First-principles data

| Compound | Symmetry | Case | Functional | Remark | Result | observed |
|---|---|---|---|---|---|---|
| Ga5PAs2Sb2 | #44 | - | DFT (PBEsol) | doubtful: it includes the strain energy of another functional's geometry | formation energy -0.22 eV/atom | - |
| Ge4SSe7 | C2 | +1.5% biaxial strain in the (010) plane | DFT (r2SCAN) | - | volume 28.3 Å³/atom | - |
| CdMgCl4 | - | sheet | PW91 | - | computed smallest direct gap 4.175 eV | - |
| Bi2ScSbTe6 | - | sheet | DFT (PBEsol) | doubtful | electron effective mass 0.24 m_e | - |
| fluorite TiO2 | #225 | - | BLYP | - | hole mass (harmonic mean over directions) 0.584 m_e | TiO2 (anatase, I41/amd): hole mass 0.8 m_e |
| Cd3Ni4Ge3 | #10 | at 5 GPa | PET-OMat-S (machine-learned potential) | - | volume 15.4 Å³/atom | - |
| HfZr4Se10 | R-3m | - | MACE-MPA-0 (machine-learned potential) | - | elastic constant C44 19.98 GPa; Poisson's ratio (Hill average) 0.282; longitudinal speed of sound in a polycrystal 4.528 km/s; transverse speed of sound in a polycrystal 2.496 km/s; elastic Debye temperature 295.1 K | - |
| TiFe2SrO6 | #123 | - | CHGNet 0.3.0 (machine-learned potential) | - | bulk modulus 183 GPa | - |